Relaxed structures from a DFT study of these cases:
- the Mn-F pair (Mn on Cu's site and F on Cu's site) in Cu (Fm-3m); 108-site supercell
- Mn on Cu's site in Cu (Fm-3m); 108-site supercell
- F on Cu's site in Cu (Fm-3m); 108-site supercell

They can include metastable forms, forms that only their symmetry keeps from distorting, and reference structures, such as a clean host or a free molecule. Many lattices were held, and may come from another functional. Learned potentials proposed many of the starting structures, and made any amorphous part.

A supercell with Mn in place of Cu and F in place of Cu (106 Cu, 1 F and 1 Mn atoms, net moment 4.4 μB), relaxed in r2SCAN:
108
Lattice="0 0 10.7158 10.7158 0 0 0 10.7158 0" pbc="T T T"
Cu 0.026 0.017 0.001
Cu 3.577 0 0.001
Cu 1.8 1.798 0.001
Cu 5.345 1.799 0.001
Cu 8.962 1.815 0.001
Cu 0.016 3.586 0.001
Cu 3.568 3.577 0.001
Cu 7.145 3.566 0
Cu 5.346 5.344 0.001
Cu 1.79 5.354 0.001
Cu 8.933 5.366 0
Cu 3.557 7.128 0.001
Cu 7.124 7.109 0.001
Cu 10.709 7.151 -0.001
Cu 1.776 8.928 0
Cu 5.322 8.899 0.001
Mn 7.157 10.706 0.002
Cu 1.787 -0.001 1.788
Cu 0.015 1.797 1.79
Cu 3.568 1.79 1.791
Cu 7.151 1.805 1.81
Cu 1.788 3.578 1.789
Cu 5.354 3.575 1.791
Cu 8.937 3.581 1.792
Cu 0.002 5.364 1.783
Cu 3.566 5.356 1.789
Cu 7.145 5.356 1.79
Cu 1.779 7.144 1.783
Cu 5.347 7.13 1.79
Cu 8.932 7.126 1.805
Cu 0.014 8.93 1.801
Cu 3.562 8.923 1.793
Cu 5.34 10.71 1.809
Cu 8.977 0.049 1.878
Cu 7.097 8.885 1.882
Cu 0.023 -0.001 3.591
Cu 3.561 0.004 3.58
Cu 7.142 0.004 3.579
Cu 1.791 1.794 3.575
Cu 5.35 1.793 3.576
Cu 8.937 1.814 3.599
Cu 0.01 3.58 3.573
Cu 3.568 3.576 3.575
Cu 7.14 3.583 3.581
Cu 8.936 5.346 3.584
Cu 1.784 5.36 3.571
Cu 5.349 5.353 3.575
Cu 0.003 7.143 3.569
Cu 3.564 7.135 3.573
Cu 7.145 7.12 3.591
Cu 1.797 8.924 3.584
Cu 5.331 8.923 3.597
Cu 8.94 8.921 3.581
Cu 1.792 0.003 5.358
Cu 5.352 0.005 5.358
Cu 8.935 0.004 5.357
Cu 0.012 1.795 5.358
Cu 3.57 1.794 5.358
Cu 7.138 1.792 5.357
Cu 1.791 3.578 5.358
Cu 5.349 3.574 5.358
Cu 8.935 3.579 5.358
Cu 0.008 5.36 5.358
Cu 3.566 5.353 5.358
Cu 7.14 5.351 5.358
Cu 1.784 7.137 5.358
Cu 5.349 7.132 5.357
Cu 8.937 7.134 5.357
Cu 0.011 8.923 5.357
Cu 3.565 8.925 5.358
Cu 7.14 8.925 5.357
Cu 3.561 0.004 7.136
Cu 7.142 0.003 7.137
Cu 1.791 1.794 7.141
Cu 5.351 1.792 7.139
Cu 8.937 1.813 7.117
Cu 0.01 3.579 7.142
Cu 3.568 3.575 7.142
Cu 7.14 3.582 7.135
Cu 8.936 5.345 7.131
Cu 1.785 5.359 7.145
Cu 5.349 5.353 7.14
Cu 0.003 7.142 7.146
Cu 3.564 7.134 7.143
Cu 7.145 7.119 7.123
Cu 1.798 8.924 7.132
Cu 5.332 8.923 7.118
Cu 8.94 8.921 7.132
Cu 0.024 10.715 7.124
Cu 8.98 0.052 8.836
Cu 7.092 8.881 8.831
Cu 1.787 0 8.929
Cu 0.016 1.798 8.926
Cu 3.568 1.79 8.926
Cu 7.15 1.804 8.906
Cu 1.789 3.578 8.928
Cu 5.354 3.575 8.926
Cu 8.937 3.58 8.924
Cu 0.003 5.363 8.933
Cu 3.565 5.355 8.928
Cu 7.144 5.355 8.926
Cu 1.78 7.142 8.933
Cu 5.346 7.128 8.927
Cu 8.933 7.12 8.907
Cu 0.019 8.928 8.912
Cu 3.563 8.923 8.924
Cu 5.34 10.71 8.908
F 8.533 9.236 10.671

A supercell with Mn in place of Cu and F in place of Cu (106 Cu, 1 F and 1 Mn atoms, net moment 4.3 μB), relaxed in r2SCAN:
108
Lattice="0 0 10.7158 10.7158 0 0 0 10.7158 0" pbc="T T T"
Mn 7.143 -0.001 0.002
Cu 10.692 0.001 0.005
Cu 1.764 1.827 0.007
Cu 5.343 1.807 -0.001
Cu 8.947 1.811 0.003
Cu 0 3.588 0.003
Cu 3.569 3.579 0.001
Cu 7.152 3.578 0.001
Cu 1.785 5.355 0.002
Cu 5.362 5.357 0
Cu 8.932 5.357 0.002
Cu 0.001 7.124 0.002
Cu 3.568 7.131 0
Cu 7.154 7.137 0.001
Cu 1.758 8.884 0.008
Cu 5.347 8.904 0.001
Cu 8.949 8.903 0.002
Cu 1.77 0.002 1.828
Cu 8.947 0 1.816
Cu 0.004 1.789 1.793
Cu 3.575 1.81 1.814
Cu 7.139 1.805 1.807
Cu 1.788 3.576 1.795
Cu 5.354 3.576 1.788
Cu 8.929 3.578 1.795
Cu 3.572 5.357 1.791
Cu 7.141 5.357 1.787
Cu 10.715 5.356 1.793
Cu 1.787 7.137 1.795
Cu 5.357 7.138 1.787
Cu 8.93 7.137 1.794
Cu 0.004 8.927 1.794
Cu 3.576 8.902 1.816
Cu 7.142 8.91 1.808
Cu 5.34 10.714 1.807
Cu 0.001 0.001 3.593
Cu 3.571 -0.001 3.581
Cu 7.155 0 3.581
Cu 1.788 1.794 3.578
Cu 5.358 1.787 3.578
Cu 8.93 1.795 3.579
Cu 3.574 3.587 3.586
Cu 7.142 3.582 3.581
Cu 10.713 3.577 3.575
Cu 1.783 5.358 3.574
Cu 5.361 5.36 3.573
Cu 8.928 5.359 3.577
Cu 3.574 7.13 3.585
Cu 7.144 7.135 3.581
Cu 10.713 7.14 3.575
Cu 1.788 8.923 3.577
Cu 5.359 8.928 3.578
Cu 8.932 8.922 3.58
Cu 1.786 0.001 5.358
Cu 5.367 0 5.358
Cu 8.936 0.001 5.36
Cu 0 1.794 5.357
Cu 3.574 1.792 5.356
Cu 7.146 1.79 5.359
Cu 1.783 3.578 5.355
Cu 5.362 3.578 5.357
Cu 8.93 3.58 5.358
Cu 3.572 5.361 5.357
Cu 7.147 5.36 5.358
Cu 10.713 5.359 5.356
Cu 1.783 7.14 5.355
Cu 5.362 7.142 5.357
Cu 8.932 7.138 5.359
Cu 0.001 8.924 5.357
Cu 3.573 8.924 5.356
Cu 7.147 8.928 5.359
Cu 0 0.001 7.125
Cu 3.571 0 7.128
Cu 7.159 0 7.136
Cu 1.788 1.797 7.135
Cu 5.358 1.789 7.135
Cu 8.933 1.796 7.138
Cu 3.572 3.588 7.127
Cu 7.145 3.584 7.134
Cu 10.714 3.577 7.14
Cu 1.782 5.358 7.138
Cu 5.36 5.36 7.139
Cu 8.931 5.359 7.14
Cu 3.571 7.131 7.129
Cu 7.146 7.134 7.135
Cu 10.714 7.138 7.14
Cu 1.787 8.92 7.135
Cu 5.358 8.927 7.137
Cu 8.934 8.921 7.139
Cu 1.747 0.003 8.873
Cu 5.354 0 8.899
Cu 8.951 0 8.906
Cu 0.002 1.794 8.929
Cu 3.578 1.819 8.896
Cu 7.143 1.807 8.91
Cu 1.786 3.576 8.923
Cu 5.356 3.578 8.926
Cu 8.931 3.579 8.925
Cu 0 5.356 8.926
Cu 3.57 5.357 8.923
Cu 7.143 5.358 8.929
Cu 1.786 7.137 8.923
Cu 5.356 7.137 8.928
Cu 8.932 7.135 8.925
Cu 0.002 8.922 8.928
Cu 3.579 8.897 8.897
Cu 7.143 8.908 8.91
F 3.147 10.677 10.592

A supercell with Mn in place of Cu and F in place of Cu (106 Cu, 1 F and 1 Mn atoms, net moment 4.2 μB), relaxed in r2SCAN:
108
Lattice="0 0 10.7158 10.7158 0 0 0 10.7158 0" pbc="T T T"
Cu 1.801 1.787 0.01
Cu 5.328 1.806 0.012
Cu 3.564 3.584 0
Cu 7.145 3.572 0.001
Cu 1.787 5.358 0.001
Cu 5.356 5.36 0.001
Cu 8.932 5.371 0.012
Cu 0.013 7.134 -0.001
Cu 3.561 7.134 0.004
Cu 7.142 7.146 0
Cu 1.788 8.929 0
Cu 5.333 8.904 0
Cu 8.954 8.895 0.011
Cu 3.577 10.713 0
Cu 0.013 1.79 1.783
Cu 3.569 1.79 1.795
Cu 7.142 1.806 1.805
Cu 1.789 3.578 1.786
Cu 5.352 3.582 1.789
Cu 8.936 3.581 1.786
Cu 0.007 5.359 1.787
Cu 3.567 5.361 1.788
Cu 7.141 5.361 1.784
Cu 1.788 7.141 1.788
Cu 5.348 7.137 1.79
Cu 8.936 7.138 1.795
Cu 0.011 8.925 1.788
Cu 3.565 8.922 1.79
Cu 7.141 8.905 1.805
Cu 1.789 10.714 1.783
Cu 5.336 10.711 1.805
Cu 8.956 10.711 1.803
Cu 0.013 0.004 3.579
Cu 1.795 1.79 3.566
Cu 5.345 1.79 3.57
Cu 8.938 1.791 3.558
Cu 0.004 3.572 3.572
Cu 3.567 3.578 3.574
Cu 7.145 3.585 3.577
Cu 1.784 5.358 3.572
Cu 5.35 5.36 3.571
Cu 8.934 5.366 3.565
Cu 0.006 7.141 3.574
Cu 3.566 7.141 3.57
Cu 7.14 7.135 3.58
Cu 1.786 8.927 3.571
Cu 5.349 8.923 3.575
Cu 8.936 8.918 3.569
Cu 3.561 10.713 3.581
Cu 7.145 10.712 3.563
Cu 0.036 1.79 5.341
Cu 7.096 1.788 5.317
Cu 8.938 3.612 5.333
Cu 8.939 10.676 5.33
Cu 3.567 1.79 5.358
Cu 1.785 3.577 5.363
Cu 5.352 3.58 5.359
Cu 0.005 5.357 5.362
Cu 3.565 5.359 5.355
Cu 7.139 5.362 5.357
Cu 1.784 7.141 5.355
Cu 5.349 7.141 5.354
Cu 8.934 7.141 5.356
Cu 0.008 8.927 5.36
Cu 3.564 8.926 5.355
Cu 7.139 8.928 5.358
Cu 1.786 10.714 5.361
Cu 5.354 10.711 5.36
F 8.768 1.748 6.786
Cu 1.782 1.79 7.148
Cu 5.349 1.792 7.143
Cu 0.019 3.59 7.15
Cu 3.569 3.579 7.145
Cu 7.12 3.614 7.146
Cu 1.795 5.367 7.144
Cu 5.342 5.369 7.142
Cu 8.934 5.358 7.146
Cu 0.006 7.141 7.144
Cu 3.567 7.139 7.142
Cu 7.14 7.134 7.135
Cu 1.797 8.915 7.143
Cu 5.339 8.913 7.139
Cu 8.937 8.923 7.142
Cu 0.037 10.697 7.142
Cu 3.561 10.714 7.137
Cu 7.116 10.684 7.162
Cu 1.788 0.003 8.933
Cu 5.336 0.002 8.911
Cu 0.016 1.792 8.934
Cu 3.567 1.792 8.931
Cu 7.137 1.812 8.927
Cu 1.786 3.574 8.929
Cu 5.356 3.578 8.928
Cu 8.936 3.591 8.941
Cu 0.003 5.356 8.929
Cu 3.568 5.358 8.932
Cu 7.146 5.36 8.934
Cu 1.786 7.14 8.932
Cu 5.35 7.136 8.929
Cu 8.936 7.137 8.929
Cu 0.007 8.926 8.927
Cu 3.564 8.924 8.93
Cu 7.146 8.904 8.91
Cu 8.958 10.709 8.92
Cu 0.001 0.001 10.712
Cu 8.955 1.807 10.706
Cu 0.012 3.581 10.715
Mn 7.147 10.712 10.712
